Ag2Au2GaSn7 (P1), intermediate pair configuration by r2SCAN -> density of states within about 0.4 eV of the Fermi level 0.400 states/eV per atom, interaction energy of the pair (negative for attraction) -0.054 eV
HfN4Nb2V (P3m1), neutral Hf antisite on the Nb site (Hf(Nb)) (site 1 of 2), 32 atoms per supercell by PBEsol -> density of states within about 0.4 eV of the Fermi level 0.338 states/eV per atom